Simulation summary

- α-cristobalite SiO2(101) surface with 4.9 single silanol groups per nm², surface O atom (bonded to Si, and to Al of the adsorbate; 0.3 Å below the adsorbate-free surface's top heavy atom) beside the adsorbed product of the step O-SiMe3* + [AlMe2(OiPr)]2 → O-Al2Me3(OiPr)2* + SiMe4 (earlier: SiMe3(NMe2) binds at O-H and loses NMe2 as HNMe2), coverage 0.61 × 10¹⁴ cm⁻²: PBEsol ΔSCF on r²SCAN+rVV10 geometries (remark: its lab check passed, but had no case like this; the product may have lower forms) O 1s XPS binding energy referred to the vacuum level of the surface before adsorption and calibrated to a single measured peak 536.79 eV, ΔBE(O 1s) vs. the substrate peak -1.15 eV